Computed values

a learned potential, quasi-harmonic to first order, on a structure that the potential relaxed and DFT didn't gives tetragonal BN (#136) a thermal expansion coefficient along the c axis at room temperature from a machine-learned potential of -1.6 10⁻⁶/K. When BN (phase not stated) is measured, the linear thermal expansion coefficient is 40 10⁻⁶/K (along c, approximate value).